SrAl2HfO6 [P4/mmm]; DFT (PBE); atomic volume 10 Å³/atom